| compound | symmetry | case | method | remark | electron effective mass [m0] |
|---|---|---|---|---|---|
| Ba₂Ca₇Se₃Te₆ | Cm, #8 | - | MS1 | doubtful | 0.39 |
| In2Sb4Te9 | Cm | sheet, 2 layers | HSE06+D3 | doubtful | 0.38 |
| Hg₂SiS₄ | I4̄2m, #121 | - | r2SCAN-L | - | 0.21 |
| Ag₃SbO₄ | P4₁22, #91 | - | HISS | - | 0.37 |
| ordered Hf₀.₅Zr₀.₅SSe | Pm, #6 | two-dimensional crystal, number of layers: 2 | rVV10 | doubtful | 0.47 |
| Cs₂KI₃ | P3̄m1, #164 | - | DFT (PBEsol) | - | 0.33 |
| BeHgZnTe3 | Imm2 | - | MS1 | - | 0.09 |
| Ga₂SnI₆ | R3, #146 | two-dimensional crystal, number of layers: 2 | HSE06+D3 | doubtful | 0.42 |